r2SCAN predicts that S substituted for the threefold-coordinated N of a dangling bond backed by three Ga, near the Al<sub>2</sub>O<sub>3</sub>/GaN(0001) interface (1.3 Å into the GaN from interface 2, the N face, (000-1), of GaN against Al2O3) (remark: one site in one model; not checked against measurements) has a passivation reaction energy (negative if exothermic) exchanging atoms with orthorhombic S8 and N2 molecules (Fermi level at mid-gap of GaN) of -1.56 eV.